amorphous In-Ga-Zn-O (In:Ga:Zn = 5:1:6), O atom (of a hydroxyl; neighbours Zn at 2.08 Å (which has 4 O), Zn at 2.13 Å (5 O), Zn at 2.16 Å (5 O); H at 0.978 Å; 0.98 Å from the defect) at interstitial H (charge -1; as a hydroxyl; nearest metals Zn at 2.3 Å, Zn at 2.4 Å, Zn at 2.8 Å, Zn at 2.8 Å and In at 2.8 Å) by LAK ΔSCF on r2SCAN geometries (remark: a learned potential made the glass; it may ionize in a larger cell; metals trap two of the electrons, and in HSE06 such forms are almost never as stable as charge +1; includes a lasting rearrangement of the glass; without the cell's charged background, about 0.2 eV higher per unit of positive charge) → O 1s chemical shift in binding energy, referenced to the average of all O sites in the defect-free film 0.92 eV
low-density amorphous structure of InGaZnO4 at 5.53 grams per cubic centimetre, O atom (of a hydroxyl; neighbours Zn at 1.99 Å (which has 4 O), Zn at 2.05 Å (4 O), In at 2.50 Å (4 O); H at 0.974 Å; 0.97 Å from the defect) at interstitial H (charge -1; as a hydroxyl; nearest metals Zn at 2.5 Å, Zn at 2.5 Å, In at 2.6 Å, Ga at 2.7 Å and Ga at 2.9 Å) by LAK ΔSCF on r2SCAN geometries (remark: a learned potential made the glass; metals trap two of the electrons, and in HSE06 such forms are almost never as stable as charge +1; without the cell's charged background, about 0.2 eV higher per unit of positive charge) → O 1s chemical shift in binding energy, referenced to the average of all O sites in the defect-free film 0.47 eV
rhombohedral AlLaO3, hydrogen interstitial, charge -1, atom: O with 2 Al at 1.92 Å and 4 La at 2.45 to 2.95 Å, 2.1 Å from the defect by PBEsol ΔSCF on r2SCAN geometries (remark: such values missed their lab check) → binding-energy shift of the O 1s photoemission peak from its position in the defect-free material -0.31 eV
amorphous SiO2 with 4.1 Si-CH3 per nm², O atom (bonded to O and Si of the surface) of adsorbed atomic O, coverage 0.69 per nm² by PBEsol ΔSCF on r2SCAN+rVV10 geometries (remark: not checked against measurements; one small patch, and a learned potential made the glass; at best metastable, as a reacted form is lower; a bond of the surface opens; less sure, as electrons probably drifted into a level that the hole pulls down) → O 1s core-level shift with respect to O bound to 2 H atoms in gaseous H2O -1.74 eV
non-crystalline In-Ga oxide of metal composition In:Ga = 1:2, O atom (neighbours Ga at 1.85 Å (which has 4 O), Ga at 1.90 Å (3 O), Ga at 1.93 Å (4 O); 2.2 Å from the defect) at an O vacancy (charge 0; the missing O was bonded to 4 Ga; nearest metals Ga at 1.8 Å, Ga at 2.1 Å, Ga at 2.3 Å, Ga at 2.3 Å and Ga at 3.2 Å) by HSE06 ΔSCF on r2SCAN geometries (remark: not checked against measurements; a learned potential made the glass) → O 1s chemical shift in binding energy, referenced to the average of all O sites in the defect-free film 0.59 eV
β-Ga2O3 (C2/m), interstitial H next to interstitial O, charge +1, on the O site with 3 Ga at 1.84 to 1.94 Å, atom: O with 1 O at 1.43 Å and 2 Ga at 1.87 to 1.95 Å, bonded to the defect's own O by HSE06 ΔSCF on r2SCAN geometries (remark: such values missed their lab check) → O 1s core-level shift relative to the same site in the perfect crystal 2.54 eV, O 1s core-level binding energy shift relative to the average over O sites in the perfect crystal 2.31 eV
amorphous In-Ga-Zn oxide (In:Ga:Zn = 2:1:2), O atom (of a hydroxyl; neighbours Zn at 2.03 Å (which has 5 O), Zn at 2.10 Å (4 O), In at 2.23 Å (5 O); H at 0.976 Å; 0.98 Å from the defect) at interstitial H (charge +1; as a hydroxyl; nearest metals Zn at 2.5 Å, Zn at 2.6 Å, In at 2.8 Å, Zn at 2.9 Å and Zn at 3.0 Å) by r2SCAN ΔSCF (remark: a learned potential made the glass; without the cell's charged background, about 0.2 eV higher per unit of positive charge) → O 1s chemical shift in binding energy, referenced to the average of all O sites in the defect-free film 2.43 eV
amorphous In-Ga-Zn-O (In:Ga:Zn = 1:2:1), O atom (neighbours Ga at 1.83 Å (which has 4 O), Ga at 2.02 Å (5 O), In at 2.29 Å (5 O), In at 2.49 Å (5 O); 2.78 Å from the defect) at an O vacancy holding two H (charge 0; as two H on metals; the missing O was bonded to 3 In; nearest metals In at 2.1 Å, In at 2.1 Å, In at 2.1 Å, Ga at 3.2 Å and Zn at 3.7 Å) by HSE06 ΔSCF on r2SCAN geometries (remark: not checked against measurements; a learned potential made the glass) → O 1s chemical shift in binding energy, referenced to the average of all O sites in the defect-free film -0.04 eV
amorphous In-Ga-Zn-O (In:Ga:Zn = 3:1:2), O atom (neighbours Zn at 1.94 Å (which has 5 O), In at 2.12 Å (5 O), In at 2.31 Å (6 O), In at 2.33 Å (6 O)), defect-free, quenched sample 1 by r2SCAN ΔSCF (remark: not checked against measurements; a learned potential made the glass) → O 1s chemical shift in binding energy, referenced to the average of all O sites in the defect-free film 0.21 eV
non-crystalline Ga-Zn oxide of metal composition Ga:Zn = 1:1, O atom (neighbours Ga at 1.83 Å (which has 4 O), Ga at 1.91 Å (3 O), Zn at 1.95 Å (4 O); 2.62 Å from the defect) at interstitial H (charge -1; as H on metal; nearest metals Ga at 1.6 Å, Zn at 2.4 Å, Ga at 3.0 Å, Ga at 3.2 Å and Zn at 3.3 Å) by r2SCAN ΔSCF (remark: not checked against measurements; a learned potential made the glass; usually not the lowest form at this charge; without the cell's charged background, about 0.2 eV higher per unit of positive charge) → O 1s chemical shift in binding energy, referenced to the average of all O sites in the defect-free film 0.02 eV
monoclinic HfO2(010) between W(110) electrodes with 5.6 more O per nm², O atom (bonded to 4 Hf at 2.12 to 2.39 Å; 3.5 Å from the defect's centre; 4.1 Å into the monoclinic HfO2(010) from the electrode's outer plane) at N on O's site (1.7 Å into the monoclinic HfO2(010) from the electrode's outer plane) in a stack by LAK ΔSCF on r2SCAN geometries (remark: atoms' shifts narrowly missed their lab check; one small model of the interface; the shift's zero is unsure by a few tenths of an eV) → oxygen 1s core-electron binding energy relative to its average between 3 and 5.5 Å from the metal in defect-free monoclinic HfO2(010) 0.38 eV
overlayer of HfO2 on (001)-oriented InAs terminated by indium atoms, O atom (bonded to 4 Hf at 2.11 to 2.24 Å; 3.3 Å into the amorphous HfO2 from the interface) in a stack by r2SCAN ΔSCF on HSE06 geometries (remark: atoms' shifts narrowly missed their lab check; one small model of the interface) → O 1s core-level shift with respect to the mean binding energy in the a-HfO2 interior 0.00 eV